- monoclinic SrFePuN3 (space group P21/m): r2SCAN meta-GGA magnitude of the Fe spin magnetic moment with spin-orbit coupling 2.82 Bohr magnetons, magnitude of the Pu spin magnetic moment with spin-orbit coupling 3.27 Bohr magnetons
- La4Ru2Pd (space group Fdd2): r2SCAN meta-GGA average net Bader charge per La atom 1.15 e, average net Bader charge per Ru atom -1.62 e, average net Bader charge per Pd atom -1.39 e
- AgCoInF6 (space group P-31c): r2SCAN+U effective mass of holes in the a–b plane 9.9 m₀, hole eff. mass (c direction) 4.5 m₀
- orthorhombic TiRu6Si5 (space group Cmmm): r2SCAN meta-GGA enthalpy of formation -0.74 eV atom⁻¹
- tetragonal Mg4PdIn3 (space group P4/mmm): r2SCAN meta-GGA average volume per atom 20.9 Å3/atom
- cubic BaAl3Ge3 (space group Pm-3n): r2SCAN meta-GGA ⟨V_Bader⟩(Ba) 30.7 Å^3, ⟨V_Bader⟩(Al) 10.4 Å^3, ⟨V_Bader⟩(Ge) 38.0 Å^3
- hexagonal Nd2OSeF2 (space group P63/m): r2SCAN meta-GGA Nd 5d orbital occupancy per atom 1.3, VBM-referenced center of mass of the occupied Nd 5d partial DOS -3.46 eV, O 2p orbital occupancy per atom 4.8, VBM-referenced center of mass of the occupied O 2p partial DOS -2.53 eV, Se 4p orbital occupancy per atom 4.8, VBM-referenced center of mass of the occupied Se 4p partial DOS -1.07 eV
- Sc11Co4In9 (space group Cmmm): r2SCAN meta-GGA average volume per atom 20.0 Å3/atom
- rhombohedral Li2CaNiF6 (space group R3): r2SCAN+U shifted to the HSE06 gap n∞ 1.46, high-frequency dielectric constant ε∞ 2.12, n at 589 nm 1.47, double refraction at long wavelengths 0.006, birefringence Δn at 589 nm 0.006, Abbe coefficient 90
- TlPbNpBr6 (space group Cc): r2SCAN+rVV10 shifted to the HSE06 gap refractive index along the c axis at 589 nm 2.03, na(589 nm) 2.13, refractive index for 589 nm light polarised parallel to the b-axis 2.15
- triclinic IrV2S6 (space group P-1): r2SCAN+rVV10 elastic constant C11 165 GPa, elastic constant C12 19.2 GPa, elastic constant C13 30.3 GPa, elastic constant C22 45.6 GPa, elastic constant C23 39.7 GPa, elastic constant C33 94.3 GPa
- Ba2FeAs2 (space group Ibam): r2SCAN+rVV10 average volume per atom 29.6 Å3/atom
- orthorhombic Ba2Pt3Ga (space group Pmm2): r2SCAN meta-GGA calculated band gap 0.00 eV
- Fe11Ga13O32 (space group P-1): r2SCAN+U average net Bader charge per Fe atom 1.60 e, average net Bader charge per Ga atom 1.95 e, average net Bader charge per O atom -1.34 e
- monoclinic Sc8CuTe3 (space group Pm): r2SCAN meta-GGA Sc 3d orbital occupancy per atom 1.9, centre of gravity of the occupied Sc 3d states with respect to the Fermi energy -1.39 eV, Cu 3d orbital occupancy per atom 9.6, centre of gravity of the occupied Cu 3d states with respect to the Fermi energy -3.36 eV, Te 5s orbital occupancy per atom 1.7, centre of gravity of the occupied Te 5s states with respect to the Fermi energy -12.64 eV
- NaCuAsO4 (space group P21/c): r2SCAN+U O 2p orbital occupancy per atom 5.1, VBM-referenced center of mass of the occupied O 2p partial DOS -2.49 eV
- hexagonal Mg14CuAl (space group P-6m2): r2SCAN meta-GGA N(EF) 0.31 per eV per atom
- orthorhombic Rb3SbSe4 (space group Pnma): r2SCAN+rVV10 Rb 4p orbital occupancy per atom 6.0, VBM-referenced center of mass of the occupied Rb 4p partial DOS -10.27 eV, Sb 5s orbital occupancy per atom 1.4, VBM-referenced center of mass of the occupied Sb 5s partial DOS -9.92 eV, Sb 5p orbital occupancy per atom 2.6, Se 4p orbital occupancy per atom 4.8
- C12H11CdN5O6 (space group P-1): r2SCAN+rVV10 Vzz at the Cd nucleus -6.23 ×10²¹ V/m², Cd quadrupolar asymmetry parameter ηQ 0.22
- orthorhombic C12H8CdN10S2 (space group Aea2): r2SCAN+rVV10 shifted to the HSE06 gap na(589 nm) 1.96, refractive index for 589 nm light polarised parallel to the b-axis 1.95, refractive index along the c axis at 589 nm 1.71
- monoclinic Co2P2O7·2H2O (space group P21/c): r2SCAN+U average net Bader charge per Co atom 1.50 e, average net Bader charge per H atom 0.63 e, average net Bader charge per P atom 3.87 e, average net Bader charge per O atom -1.47 e
- tetragonal LaAuAl3 (space group I4mm): r2SCAN meta-GGA La 5d partial density of states at the Fermi level per eV per La atom 0.39, La 4f partial density of states at the Fermi level per eV per La atom 0.059, Au 5d partial density of states at the Fermi level per eV per Au atom 0.046, Al 3p partial density of states at the Fermi level per eV per Al atom 0.17
- tetragonal SrPd2AsP (space group I4/mmm): r2SCAN meta-GGA magnitude of the As quadrupole coupling constant 68.5 MHz, highest-frequency As NQR line 34.3 MHz, Vzz at the P nucleus -5.29 ×10²¹ V/m², P quadrupolar asymmetry parameter ηQ 0.00
- PbPtTeO6 (space group P-31c): r2SCAN meta-GGA conduction-band effective mass parallel to the ab plane 1.7 m₀, me* along c 1.5 m₀
- wurtzite GaAs (space group P63mc): r2SCAN meta-GGA electron effective mass 0.07 m₀ [lab value: GaAs (zinc blende, F-43m): electron mass 0.067 m_e (0 K)]
- rhombohedral Sc3NbNi8 (space group R3m): r2SCAN meta-GGA nearest-neighbour Ni–Ni distance 2.38 angstrom, first-neighbor distance r(Nb–Ni) 2.77 angstrom, first-neighbor distance r(Sc–Ni) 2.80 angstrom
- orthorhombic CsBa2I5 (space group Immm): r2SCAN+rVV10 E(VB) − E(VB−1) 0.10 eV
- tetragonal Nb3Mo2Rh (space group P4/mmm): r2SCAN meta-GGA enthalpy of formation -0.23 eV atom⁻¹
- hexagonal Ta4ZnC2As (space group P-6m2): r2SCAN meta-GGA ε2^inter(3 eV) 16, ε2^inter(5 eV) 10
- orthorhombic Sc2GeSe (space group Pmmn): r2SCAN meta-GGA N(EF) 0.15 per eV per atom
- tetragonal CaScSn6 (space group P4/mmm): r2SCAN meta-GGA ωp 5.62 eV, root-mean-square Fermi velocity 8.63 ×10⁵ m/s, λ × ρ0 14.3 ×10⁻¹⁶ Ω m², smallest principal plasma frequency 5.44 eV, largest intraband plasma frequency 5.70 eV, ρ × λ (best axis) 14.0 ×10⁻¹⁶ Ω m²
- V12AuAl3 (space group Pmmm): r2SCAN meta-GGA magnetic moment per atom 0.00 μB per atom